Computed values

We ran DFT (LDA) on hexagonal Mg3Y3RhCuZn [P-6] and found that its density of states within about 0.4 eV of the Fermi energy is 0.776 states/eV per atom.

When monoclinic Fe3Au8 [C2/m] (in the unit cell of Fe3Pd8) is calculated with DFT (r2SCAN), the density of states within about 0.4 eV of the Fermi energy is 0.519 states/eV per atom, the spin polarisation near the Fermi level is -52.81 %, the G_Hill is 61.97 GPa, the Hill-averaged Young's modulus is 173.8 GPa, the maximum atom-resolved spin moment is 3.256 Bohr magnetons and the Poisson's ratio (Hill) is 0.402.

When hexagonal Ag5Al4 [P63/mcm] is calculated with DFT (r2SCAN), the density of states within about 0.4 eV of the Fermi energy is 0.280 states/eV per atom and the ΔE relative to P-1 is 78.75 meV per atom.

When rhombohedral Mg3IrO6 [R-3] (ε_biax = -2% in the (0001) plane) is calculated with OFR2, the density of states within about 0.4 eV of the Fermi energy is 0.617 states/eV per atom.

We ran r2SCAN+SOC on orthorhombic La2Cu2O5 [Pbam] (+2.4% (001) biaxial strain, out-of-plane dimension fixed) and found that its density of states within about 0.4 eV of the Fermi energy is 0.242 states/eV per atom.

We ran HSE12s on trigonal GaAl2N2As [P3m1] (ε_biax = +1.5% in the (10-10) plane) and found that its density of states within about 0.4 eV of the Fermi energy is 0.090 states/eV per atom.

When trigonal NbPt4Se8Te2 [P3m1] (+2.4% (0001) biaxial strain, out-of-plane dimension fixed) is calculated with rMS-RPBEl, the density of states within about 0.4 eV of the Fermi energy is 0.333 states/eV per atom.

When Sn4SbAs2 [P1] is calculated with hybrid DFT (HSE06), the density of states within about 0.4 eV of the Fermi energy is 0.299 states/eV per atom.

We ran mBEEF on trigonal Si3GeSn2 [P3m1] (ε_biax = -3% in the (0001) plane) and found that its density of states within about 0.4 eV of the Fermi energy is 0.173 states/eV per atom.

When Nb2NiAl3 [P63/mmc] (+2.4% biaxial strain in the (10-10) plane, other dimensions held) is calculated with AM05, the density of states within about 0.4 eV of the Fermi energy is 0.549 states/eV per atom.

When orthorhombic Ir6LiAl5 [Cmmm] (+1% uniaxial strain parallel to [001]) is calculated with DFT (LDA), the density of states within about 0.4 eV of the Fermi energy is 0.208 states/eV per atom.

When trigonal PtSSe [P3m1] (ε_biax = +3% in the (0001) plane) is calculated with rev-vdW-DF2, the density of states within about 0.4 eV of the Fermi energy is 0.256 states/eV per atom, the E(ε) − E(0) is 19.17 meV per atom and the mean in-plane stress σ_∥ (positive = tensile) is 5.387 GPa.